[PBEsol] Mo2CoNi (I4/mmm), neutral Mo vacancy, 32-atom cell: density of states N(E) averaged over approximately E_F ± 0.4 eV = 0.939 states/eV per atom, spin polarization ratio near the Fermi energy = 1.20 %, total spin moment per cell = 2.307 μB, largest on-site spin moment = 0.301 μB
[optB86b-vdW] Mg6CoSn2 (P-62m), neutral tin antisite on the magnesium site (SnMg) (8-fold site), periodic cell with 27 atoms: density of states N(E) averaged over approximately E_F ± 0.4 eV = 0.441 states/eV per atom, spin polarization ratio near the Fermi energy = -1.37 %, total spin moment per cell = 0.358 μB, largest on-site spin moment = 0.203 μB
[SOGGA11] Fe3O4 (Fd-3m): density of states N(E) averaged over approximately E_F ± 0.4 eV = 0.897 states/eV per atom, spin polarization ratio near the Fermi energy = -90.82 %, largest on-site spin moment = 3.415 μB [lab value: ordered moment = 3.7 μB (powder, for Fe, 298 K, B (octahedral) site, room temperature uncertain)]
[PBEsol] CaPd12 (P6/mmm), cobalt atom occupying a palladium lattice site (CoPd) (10-fold site), 1 in every 36 substituted: density of states N(E) averaged over approximately E_F ± 0.4 eV = 1.372 states/eV per atom, spin polarization ratio near the Fermi energy = -6.98 %, largest on-site spin moment = 2.137 μB